At the HSE06 level, the (100) surface plane of BeHg₃S₄ (I4̄2m) (14.0 Å film) shows a surface energy of 0.52 J/m2.
According to LDA, neutral antisite S on the Mo sublattice (site 1 of 4) in ordered MoS₀.₂₅Se₁.₂₅Te₀.₅ (P1) (24-atom cell, from the pure elements) (remark: doubtful: it includes the strain energy of another functional's geometry) has a formation energy of 4.21 eV.
At the WC level, the (010) surface of ZnGePAs (Cc) (7.8 Å film) shows an ionization potential of 5.19 eV.
At the HSE06 level, a neutral H interstitial in Ta₂NbMoB₄ (Amm2) (24-atom cell) shows a density of states within about 0.4 eV of the Fermi level of 0.263 states/eV per atom.
According to PET-OMat-S (machine-learned potential), a neutral Pt vacancy (site 3 of 3) in VPt₅Ni₆ (Immm) (36-atom cell, from the pure elements) has a formation energy of 2.05 eV.
According to PBEsol, a Sn substitutional on Zr in Zr₂Ti₂VN₅ (R3̄m) (1 in 8) (remark: doubtful: the cells may differ in a second way, such as a distortion that only some of them made, so their differences needn't come from the stated change) has a substitution energy of 6.33 eV.
According to LDA, a sheet of ZrS3 has an electron affinity of 5.16 eV.
At the r²SCAN+SOC level, a neutral Mg vacancy in Ba₂MgP₂ (Ibam) (30-atom cell, from the pure elements) (remark: doubtful: it includes the strain energy of another functional's geometry) shows a formation energy of 2.94 eV.
According to r²SCAN+rVV10, a neutral Sr vacancy in SrRuZnP (P4/nmm) (32-atom cell, from the pure elements) has a formation energy of 2.88 eV.
According to optB86b-vdW, the (112̄0) surface plane of TiCoSi₄ (R3̄m) (5.4 Å film) has a density of states within about 0.2 eV of the Fermi level of 0.618 states/eV per atom.
According to r²SCAN+SOC, a Hg substitutional on Ga (next to 2 Al and 3 Ga) in LaGa₆Al (P4/mmm) (1 in 24) (remark: doubtful: it includes the strain energy of another functional's geometry) has a substitution energy of 0.15 eV.
At the MEAM (force field) level, Pd₄Cu (I4/mmm) shows a volume of 13.9 Å³/atom.